First-principles data

At the r2SCAN+rVV10 level, the reaction NH3(g) → N(surface) + 3/2 H2(g) on N-covered Ni(100) at a coverage of 16.7 N atoms/nm², starting from the clean surface (surface area of 0.96 nm² per cell) (remark: this method missed its lab check; a rebuilt layer, which a real surface needn't reach; its electronic state is in doubt) shows a mean reaction energy between zero coverage and this coverage of 0.67 eV. At the r2SCAN+rVV10 level, the reaction NH3(g) → N(surface) + 3/2 H2(g) on initially bare RuAl(110), after adsorbing 1.0 N per nm² (1.00 nm² cell) (remark: this method missed its lab check; r2SCAN+rVV10's magnetism here may be an artefact) shows a mean reaction energy between zero coverage and this coverage of 0.01 eV. At the rev-vdW-DF2//r2SCAN+rVV10 level, the reaction F(g) → F(surface) on Ru(0001) surface with a (2×2) quarter-monolayer oxygen overlayer at hcp sites and 7.9 subsequently adsorbed fluorine atoms per nm² (surface area of 1.01 nm² per cell) (remark: r2SCAN+rVV10 missed its lab check) shows a mean reaction energy between zero coverage and this coverage of -4.08 eV. According to r2SCAN+rVV10, the reaction HCl(g) → Cl(surface) + 1/2 H2(g) on initially bare Mo(110), after adsorbing 4.8 Cl per nm² (0.84 nm² cell) (remark: this method missed its lab check) has a mean reaction energy between zero coverage and this coverage of -2.31 eV. At the r2SCAN+rVV10 level, the reaction H(g) → H(surface) on pristine bixbyite-type In$_{2}$O$_{3}$(111) after adsorption of 6.8 H/nm² (surface area of 1.78 nm² per cell) (remark: not checked against measurements; a rebuilt layer, which a real surface needn't reach; electrons probably enter the slab's conduction band, so it's sensitive to the cell and method) shows a mean reaction energy between zero coverage and this coverage of -2.62 eV. According to r2SCAN+rVV10, the reaction O(surface) + 1/2 S2(g) → S(surface) + 1/2 O2(g) on clean amorphous InGaZnO$_{4}$ surface after O-to-S exchange at 3.4 sites per nm² (surface area of 1.16 nm² per cell) (remark: not checked against measurements; one patch of a glass that a learned potential made) has a mean reaction energy between zero coverage and this coverage of 0.45 eV. According to HSE06//r2SCAN+rVV10, the reaction NH2(surface) + 1/2 Cl2(g) → Cl(surface) + 1/2 N2(g) + H2(g) on AlN(10-10), with one NH2 on each top Al and one H on each top N, after replacing 4.3 NH2 per nm² by Cl (0.93 nm² cell) (remark: not checked against measurements) has a mean reaction energy between zero coverage and this coverage of -0.85 eV. According to rev-vdW-DF2//r2SCAN+rVV10, the reaction O(surface) + Cl2(g) → 2 Cl(surface) + 1/2 O2(g) on initially bare amorphous Al2O3, after replacing 7.2 O per nm² by 2 Cl each (1.11 nm² cell) (remark: not checked against measurements; a rebuilt layer, which a real surface needn't reach; one patch of a glass that a learned potential made) has a mean reaction energy between zero coverage and this coverage of 0.11 eV. According to rev-vdW-DF2//r2SCAN+rVV10, the reaction N(surface) + 3 HCl(g) → 3 Cl(surface) + NH3(g) on TiN(100), starting from the clean surface, with 2.8 N per nm² each exchanged for 3 Cl (surface area of 0.71 nm² per cell) (remark: not checked against measurements; a rebuilt layer, which a real surface needn't reach) has a mean reaction energy between zero coverage and this coverage of -2.82 eV and a mean ΔE$_{rxn}$ from 1.4 nm⁻² up to this coverage of -2.39 eV. At the RPBE//r2SCAN+rVV10 level, the reaction O(surface) + H2S(g) → S(surface) + H2O(g) on clean monoclinic HfO$_{2}$($\bar{1}$11) surface after O-to-S exchange at 1.5 sites per nm² (surface area of 1.31 nm² per cell) (remark: not checked against measurements) shows a mean reaction energy between zero coverage and this coverage of -0.20 eV and a mean ΔE$_{rxn}$ from 0.8 nm⁻² up to this coverage of -0.14 eV. At the r2SCAN+rVV10 level, the reaction Cl(g) → Cl(surface) on Cl-covered Pt(111) at a coverage of 5.0 Cl atoms/nm², starting from the clean surface (surface area of 0.80 nm² per cell) (remark: this method missed its lab check; r2SCAN+rVV10's magnetism here may be an artefact) shows a mean reaction energy between zero coverage and this coverage of -2.90 eV. At the rev-vdW-DF2//r2SCAN+rVV10 level, the reaction H(surface) + HCl(g) → Cl(surface) + H2(g) on (2×1)-reconstructed Si(100) with one H on every dimer atom after H→Cl exchange of 5.1 per nm² (surface area of 1.18 nm² per cell) (remark: r2SCAN+rVV10 missed its lab check on metals) shows a mean reaction energy between zero coverage and this coverage of -0.82 eV and a mean ΔE$_{rxn}$ from 3.4 nm⁻² up to this coverage of -0.79 eV. According to r2SCAN+rVV10, the reaction HF(g) → F(surface) + 1/2 H2(g) on F-covered Al(111) at a coverage of 3.6 F atoms/nm², starting from the clean surface (surface area of 0.83 nm² per cell) (remark: this method missed its lab check; a rebuilt layer, which a real surface needn't reach) has a mean reaction energy between zero coverage and this coverage of -1.58 eV. At the RPBE//r2SCAN+rVV10 level, the reaction HF(g) → HF(surface, split or whole) on α-quartz SiO2(0001) with 9.7 geminal silanols per nm², after adsorbing 1.4 HF per nm² (1.44 nm² cell) (remark: not checked against measurements) shows a mean reaction energy between zero coverage and this coverage of -0.52 eV and a mean ΔE$_{rxn}$ from 0.7 nm⁻² up to this coverage of -0.56 eV. At the RPBE//r2SCAN+rVV10 level, the reaction HCl(g) → HCl(surface, split or whole) on clean p(2×2)-reconstructed Ge(100) surface with asymmetric (buckled) dimers after uptake of 6.3 HCl/nm² (surface area of 1.28 nm² per cell) (remark: r2SCAN+rVV10 missed its lab check on metals; a rebuilt layer, which a real surface needn't reach) shows a mean reaction energy between zero coverage and this coverage of -0.59 eV and a mean ΔE$_{rxn}$ from 4.7 nm⁻² up to this coverage of 0.05 eV. According to RPBE//r2SCAN+rVV10, the reaction O(surface) + F2(g) → 2 F(surface) + 1/2 O2(g) on surface obtained from clean α-MoO$_{3}$(010) by exchanging 3.1 O/nm² for 2 F apiece (surface area of 1.29 nm² per cell) (remark: not checked against measurements; a rebuilt layer, which a real surface needn't reach; the slab may be too thin) has a mean reaction energy between zero coverage and this coverage of -3.41 eV. At the HSE06//r2SCAN+rVV10 level, the reaction OH(surface) + 1/2 Br2(g) → Br(surface) + 1/2 O2(g) + 1/2 H2(g) on hydroxyl-covered β-Ga$_{2}$O$_{3}$(010) (5.8 bridging and 5.8 terminal OH/nm²) after OH-to-Br ligand exchange at 5.8 sites/nm² (surface area of 1.37 nm² per cell) (remark: not checked against measurements) shows a mean reaction energy between zero coverage and this coverage of 1.65 eV. According to r2SCAN+rVV10, the reaction O(surface) + Br2(g) → 2 Br(surface) + 1/2 O2(g) on initially bare rutile-phase TiO$_{2}$(110) with O replaced by Br (2 Br per O) at an areal density of 2.6 O nm⁻² (surface area of 1.15 nm² per cell) (remark: not checked against measurements; a rebuilt layer, which a real surface needn't reach; sensitive to the slab's thickness) has a mean reaction energy between zero coverage and this coverage of 0.37 eV. According to RPBE//r2SCAN+rVV10, the reaction NH3(g) → N(surface) + 3/2 H2(g) on initially unpassivated NiAl(110) with nitrogen adsorbed to an areal density of 13.0 atoms/nm² (surface area of 0.92 nm² per cell) (remark: r2SCAN+rVV10 missed its lab check; a rebuilt layer, which a real surface needn't reach) has a mean reaction energy between zero coverage and this coverage of 0.77 eV. At the rev-vdW-DF2//r2SCAN+rVV10 level, the reaction Cl(g) → Cl(surface) on initially bare Pd(110), after adsorbing 18.7 Cl per nm² (0.86 nm² cell) (remark: r2SCAN+rVV10 missed its lab check; a rebuilt layer, which a real surface needn't reach; its electronic state is in doubt; r2SCAN+rVV10's magnetism here may be an artefact) shows a mean reaction energy between zero coverage and this coverage of -2.58 eV. According to rev-vdW-DF2//r2SCAN+rVV10, the reaction S(g) → S(surface) on S-covered Cu(111) at a coverage of 18.2 S atoms/nm², starting from the clean surface (surface area of 0.66 nm² per cell) (remark: r2SCAN+rVV10 missed its lab check; a rebuilt layer, which a real surface needn't reach) has a mean reaction energy between zero coverage and this coverage of -3.83 eV. According to RPBE//r2SCAN+rVV10, the reaction 1/2 S2(g) → S(surface) on S-covered Ir(111) at a coverage of 11.8 S atoms/nm², starting from the clean surface (surface area of 0.76 nm² per cell) (remark: r2SCAN+rVV10 missed its lab check; a rebuilt layer, which a real surface needn't reach) has a mean reaction energy between zero coverage and this coverage of -1.22 eV and a mean ΔE$_{rxn}$ from 7.9 nm⁻² up to this coverage of -0.02 eV. At the HSE06//r2SCAN+rVV10 level, the reaction F(g) → F(surface) on initially unpassivated GaN(10$\bar{1}$0) with fluorine adsorbed to an areal density of 6.1 atoms/nm² (surface area of 0.99 nm² per cell) (remark: not checked against measurements; a rebuilt layer, which a real surface needn't reach) shows a mean reaction energy between zero coverage and this coverage of -3.95 eV. At the rev-vdW-DF2//r2SCAN+rVV10 level, the reaction H(g) → H(surface) on initially bare wurtzite ZnO(10-10), after adsorbing 17.9 H per nm² (1.34 nm² cell) (remark: not checked against measurements; a rebuilt layer, which a real surface needn't reach) shows a mean reaction energy between zero coverage and this coverage of -2.56 eV. At the RPBE//r2SCAN+rVV10 level, the reaction 1/2 F2(g) → F(surface) on initially bare Si0.5Ge0.5(100), with buckled dimers (p(2×2)), after adsorbing 4.9 F per nm² (surface area of 1.23 nm² per cell) (remark: r2SCAN+rVV10 missed its lab check on metals; a rebuilt layer, which a real surface needn't reach; one random arrangement of the alloy) shows a mean reaction energy between zero coverage and this coverage of -4.06 eV and a mean ΔE$_{rxn}$ from 3.3 nm⁻² up to this coverage of -3.84 eV. According to RPBE//r2SCAN+rVV10, the reaction H2O(g) → O(surface) + H2(g) on O-covered W(110) at a coverage of 21.2 O atoms/nm², starting from the clean surface (surface area of 0.85 nm² per cell) (remark: r2SCAN+rVV10 missed its lab check; a rebuilt layer, which a real surface needn't reach; this coverage is unstable against its neighbours, or a lower structure was missed) has a mean reaction energy between zero coverage and this coverage of -0.65 eV. According to RPBE//r2SCAN+rVV10, the reaction N(surface) + 3 HF(g) → 3 F(surface) + NH3(g) on F-substituted β-Si$_{3}$N$_{4}$(10$\bar{1}$0) (6.0 N nm⁻² removed from the bare surface, 3 F added per N removed) (surface area of 1.32 nm² per cell) (remark: not checked against measurements; a rebuilt layer, which a real surface needn't reach) has a mean reaction energy between zero coverage and this coverage of -4.68 eV and a mean ΔE$_{rxn}$ from 4.5 nm⁻² up to this coverage of -2.57 eV. At the rev-vdW-DF2//r2SCAN+rVV10 level, the reaction 1/2 F2(g) → F(surface) on initially unpassivated InP(110) with fluorine adsorbed to an areal density of 10.9 atoms/nm² (surface area of 1.47 nm² per cell) (remark: r2SCAN+rVV10 missed its lab check on metals; a rebuilt layer, which a real surface needn't reach) shows a mean reaction energy between zero coverage and this coverage of -3.29 eV and a mean ΔE$_{rxn}$ from 8.2 nm⁻² up to this coverage of -3.21 eV. At the r2SCAN+rVV10 level, the reaction O(surface) + 2 HF(g) → 2 F(surface) + H2O(g) on initially bare m-ZrO$_{2}$($\bar{1}$11) at an oxygen replacement density of 10.5 nm⁻², with 2 F taking the place of each O (surface area of 1.33 nm² per cell) (remark: not checked against measurements; a rebuilt layer, which a real surface needn't reach) shows a mean reaction energy between zero coverage and this coverage of -1.71 eV and a mean ΔE$_{rxn}$ from 6.8 nm⁻² up to this coverage of -1.32 eV. At the rev-vdW-DF2//r2SCAN+rVV10 level, the reaction H(g) → H(surface) on initially bare NiSi(010) surface (Pnma, shortest axis b) at an adsorbed H coverage of 0.9 nm⁻² (surface area of 1.13 nm² per cell) (remark: not checked against measurements; the starting surface has a lower form) shows a mean reaction energy between zero coverage and this coverage of -2.96 eV. At the RPBE//r2SCAN+rVV10 level, the reaction H2O(g) → O(surface) + H2(g) on diamond(100) slab with O surface coverage of 7.9 atoms per square nanometre, built from the bare (2×1) surface with symmetric dimers (surface area of 1.01 nm² per cell) (remark: r2SCAN+rVV10 missed its lab check on metals; a rebuilt layer, which a real surface needn't reach; r2SCAN+rVV10's magnetism here may be an artefact) shows a mean reaction energy between zero coverage and this coverage of -0.02 eV.